Computed values

crystal & space group & theory & remark & result \\
\hline
Be2ZrScSi2 & P-3m1 & DFT-r2SCAN & - & average energy of a set of vacancies 2.58 eV \\
Ga2ScLuSrOS6 (11-22) surface & P312 & r2SCAN+rVV10 & perhaps lowered by a distortion & specific surface energy 0.68 J/m² \\